First-principles data

compound & case & functional & remark & e²qQ/h for ²⁵Mg [MHz] & Voronoi spin population of the atom [electrons] \\
\hline
B1 MgO & complex of a gallium-on-magnesium substitution and an interstitial hydrogen atom, charge -1, spin 1/2, about C3v symmetry, nucleus: Mg with 6 O at 1.94 to 2.13 Å, 4.21 Å from the atom with the most spin, mean of 3 alike & r2SCAN on HSE06 geometries & this charge is never the stable one & -9.99 & 0.003 \\